Simulation summary

Within RPBE//rev-vdW-DF2, the SiHCl adsorbate on Cu(111) (remark: the same calculation in rev-vdW-DF2 missed its lab check) is found to have a ΔE_form with SiH4, HCl and H2 gases as the energy reference of -0.52 eV. Within DFT (PBEsol), LaTiGe3 [P63/mmc, hexagonal] (at the r2SCAN equilibrium geometry) is found to have a Fermi velocity averaged over the Fermi surface of 4.99 ×10⁵ m/s. A vacancy of Zn next to interstitial H in InGaZnO4 [P2/m] (Ga and Zn ordered in rows, charge -1, Cs symmetry, local vibrational mode: the 2nd highest of 3, a bend or wag of H across its bond to O) was studied in r2SCAN meta-GGA, where its ν_harm equals 811 cm^-1 and its harmonic frequency ω with an O atom 0.98 Å away from the defect's H labeled as ¹⁸O instead of ¹⁶O equals 808 cm^-1. Within r2SCAN meta-GGA, an O atom (bonded to 4 Zn at 1.93 to 2.13 Å) in amorphous gallium zinc oxide with an atomic Ga:Zn ratio of 1:2 (defect-free quenched configuration #1) (remark: such values missed their lab check; a learned potential made the glass) is found to have an oxygen-17 quadrupolar coupling C_Q of -2.19 MHz and an EFG tensor asymmetry of 0.29. Within ωB97M-V//ωB97X-D3(BJ), the gas-phase dissociation Zr(NH2)2⁺ → Zr(NH2)⁺ + NH2 (remark: not checked against measurements) is found to have a ΔE_diss(0 K) of 4.33 eV. a substrate-free HfO2 film 8 cation layers thick, cut parallel to the (110) plane of the tetragonal P42/nmc crystal (indexing cell: 3.6 × 3.6 × 5.2 Å, adsorbates: none) was studied in r2SCAN+rVV10 (remark: not checked against measurements; it may have no barrier to the lower form; only metastable), where its mean bond distance from surface O to its 2 nearest-neighbor cations equals 2.03 Å, its avg. Bader charge of surface O (CN = 2) equals -1.27 e, its mean bond distance from surface O to its 3 nearest-neighbor cations equals 2.09 Å, its avg. Bader charge of surface O (CN = 3) equals -1.32 e, its mean bond distance from surface O to its 4 nearest-neighbor cations equals 2.24 Å and its avg. Bader charge of surface O (CN = 4) equals -1.34 e. Within r2SCAN ΔSCF on r2SCAN+rVV10 geometries, a Mo atom (in Cl2MoO; bonded to O and 2 Cl, and to 2 W of the surface) of the adsorbed product of the step MoO2Cl2 → MoOCl2* + O* on bare W(110) surface (surface coverage 0.88 nm⁻²) (remark: its lab check passed, but had no case like this; its calibration, in a metal, may not carry over; the product may have lower forms; less sure for a transition metal in a compound) is found to have a Mo 3d5/2 binding energy (referenced to the Fermi level, calibrated to one measured line) of 228.00 eV. the aqueous-phase Si-Si bond-breaking reaction of HF2⁻ with Si(OSiH3)(SiH3)2-SiH3 (a model compound for silicon underneath its native oxide layer) (microsolvated by 3 extra waters, 1 mol/L etchant, direct reaction without forming an adduct, not the most favorable path found) was studied in ωB97M-V/SMD//B3LYP-D4 (remark: this method missed its lab check), where its Gibbs free energy barrier at 25 °C (largest rise from the reactants or any preceding minimum) equals 98.7 kJ mol⁻¹.